r²SCAN run on Cs2Cu(CO3)2 [Fdd2] finished: volume = 17.4 A^3/atom
r²SCAN run on Ca5Ge5Si2 [C2/m] finished: volume = 23.3 A^3/atom
r2SCAN+rVV10 run on La5Sn2N2 [P4/mmm] finished: volume = 27.9 A^3/atom
r²SCAN run on TiPd4Cu5 [P-1] finished: volume = 13.3 A^3/atom
r²SCAN run on Zr4TiAg [P4/mmm] finished: volume = 21.4 A^3/atom
r²SCAN run on NaGaMo2O8 [C2/c] finished: volume = 14.4 A^3/atom
r²SCAN run on K3LiCd2H8 [P-3m1] finished: volume = 15.9 A^3/atom
r2SCAN+rVV10 run on Na3La2HoSe6 [C2/m] finished: volume = 26.9 A^3/atom
r²SCAN run on HfCo7 [P4/mmm] finished: volume = 11.9 A^3/atom
r²SCAN run on Sr2Pt7Al12 [P-6] finished: volume = 17.3 A^3/atom
r2SCAN+rVV10 run on Cs2Hg2PdCl8 [C2/m] finished: volume = 28.8 A^3/atom
r²SCAN run on LaZrS3 [Cmcm] finished: volume = 22.3 A^3/atom